Simulation summary

[r2SCAN+rVV10] SrRhSn2 in Cmcm, (010) surface: specific surface energy = 0.79 J/m2
[r2SCAN] Mg26FeO27 in Fm-3m, (110) surface, alternative slab cut: specific surface energy = 1.10 J/m2
[r2SCAN] Lu2Ir2Ga in Immm, (112) surface: specific surface energy = 1.44 J/m2
[r2SCAN] HfSi31 in I-43m, (110) surface: specific surface energy = 1.46 J/m2
[r2SCAN] YMg2Si2 in P4/mmm, (111) surface: specific surface energy = 0.94 J/m2
[LDA] Sc2Au in Pnma, (112) surface: specific surface energy = 1.59 J/m2
[r2SCAN] Sc2Au2Sn in P4/mbm, (221) surface: specific surface energy = 1.22 J/m2
[r2SCAN] ScZrAu2 in Pm, (001) surface: specific surface energy = 1.37 J/m2
[r2SCAN] LiNi2Si in Fm-3m, (331) surface, NM calculation: specific surface energy = 1.52 J/m2
[r2SCAN] RuSi31 in I-43m, (100) surface (remark: may be polar): specific surface energy = 1.52 J/m2
[r2SCAN] ThMg2Ge2 in P4/mmm, (111) surface: specific surface energy = 1.04 J/m2
[r2SCAN+rVV10] D022-ScAl3, (112) surface: specific surface energy = 1.35 J/m2